Computed values

- MgRhZr₂ in P4mm, +1% uniaxial strain along [110]: r²SCAN avg. transverse strain ε_T -0.329 %
- SSr₂Te in P4/mmm, on the lattice of Ba2STe: r²SCAN min. optical phonon freq. at Γ (imag. as negative) -57.43 cm⁻¹
- Ni3Sn-type AlLa₃: HSE calculated VBM–CBM gap 0.00 eV; vs lab value: band gap 0 eV (a metal, no gap)
- AgBiF₄ in P4/mmm: GGA-PBEsol modulus of rigidity (Hill average) 24.32 GPa, Hill-averaged Young's modulus 66.28 GPa, elastic stiffness c11 137.9 GPa, elastic stiffness c12 69.98 GPa, elastic stiffness c13 53.86 GPa
- AuIrS₂ in R3̄m: optB88-vdW atomic volume 19.7 A^3/atom
- CGeSi₁₀ in P3m1: r²SCAN (remark: without LO-TO splitting) highest optical phonon frequency at Γ 736 cm⁻¹
- LaS₂Tl in R3̄m: r²SCAN atomic volume 29.3 A^3/atom
- Ge₃Pt₄SiTi₄ in Amm2: GGA-PBEsol min. optical phonon freq. at Γ (imag. as negative) 87.03 cm⁻¹
- Ge₃La₄Sn in Cm, -2% biaxial strain in the (010) plane: r²SCAN lattice parameter a 9.218 Å, cell length b 8.538 Å, cell length c 6.091 Å, mass density 6.681 g/cm³, avg. NN distance r_NN 2.960 Å, shortest center-to-vertex distance in the Sn coordination polyhedron 2.858 Å
- Al₃Ga₃Mn₄Ru₂ in I4/mmm: GGA-PBEsol magnetization M 0.70 Bohr magnetons per atom
- Cl₂H₅N in Imm2: HSE06+D3 calculated VBM–CBM gap 6.80 eV
- AlCo₃Mn₂ in Cmmm, +0.75% biaxial strain in the (100) plane: HSE atomic volume 13.5 A^3/atom
- Ag₅Sn in R32, +3.6% biaxial strain in the (10-10) plane: MVS DOS near E_F (about ±0.2 eV) 0.249 states/eV per atom
- F₆K₃Zn in P1̄: PET-MAD-S 1.6 (machine-learned potential) modulus of rigidity (Hill average) 12.72 GPa, Hill-averaged Young's modulus 34.56 GPa, Voigt-Reuss-Hill Poisson ratio ν_VRH 0.358, longitudinal sound velocity v_l (polycrystalline) 4.344 km/s, S-wave velocity of the polycrystalline material 2.043 km/s, Debye temperature from elastic constants 270.8 K
- indium(III) sulfide in Imm2, +1% uniaxial strain along [100]: HSE12 calculated direct gap E_g,dir 2.274 eV; vs lab value: unstrained In2S3 (β, tetragonal, spinel type, I41/amd): smallest direct gap 2.03 eV
- Ag₂GeSeTe₂ in Cmc2₁, on the lattice of Ag2GeTe2S: r²SCAN min. optical phonon freq. at Γ (imag. as negative) 12.28 cm⁻¹